Simulation summary

Within r2SCAN ΔSCF, an In atom (neighbours O at 2.10, 2.11, 2.17, 2.27 and 2.35 Å; H at 1.89 Å; nearest metal Ga at 3.16 Å; 1.89 Å from the defect) at an O vacancy holding one H (charge +1; as H on metal; the missing O was bonded to 3 In and 1 Ga; nearest metals In at 2.2 Å, In at 2.2 Å, In at 2.2 Å, Ga at 2.3 Å and Ga at 4.0 Å) in indium gallium oxide (amorphous, 2 In per 1 Ga) (remark: not checked against measurements; a learned potential made the glass; without the cell's charged background, about 0.2 eV higher per unit of positive charge) is found to have an In 3d binding energy relative to the average for indium in the defect-free film of 0.03 eV.
Within HSE06 ΔSCF on r2SCAN geometries, an In atom (neighbours O at 2.04, 2.15, 2.22 and 2.24 Å; H at 1.78 Å; nearest metal Ga at 3.07 Å; 1.78 Å from the defect) at an O vacancy holding one H (charge -1; as H on metal; the missing O was bonded to 2 In and 1 Ga; nearest metals In at 1.9 Å, Ga at 1.9 Å, In at 2.4 Å, Zn at 2.6 Å and Zn at 3.3 Å) in a-InGaZnO (In:Ga:Zn = 2:1:3) (remark: not checked against measurements; a learned potential made the glass; it may ionize in a larger cell; metals trap two of the electrons, and in HSE06 such forms are almost never as stable as charge +1; without the cell's charged background, about 0.2 eV higher per unit of positive charge) is found to have an In 3d binding energy relative to the average for indium in the defect-free film of -0.43 eV.